Computed values

Task: estimate the r2SCAN result for intermetallic Pd3AgCu2 (P-3m1) (under +1.2% shear between [11-20] and [0001]).
Answer: density of states within about 0.2 eV of the Fermi level 0.445 states/eV per atom, energy relative to the unstrained cell 0.275 meV/atom and shear stress 0.535 GPa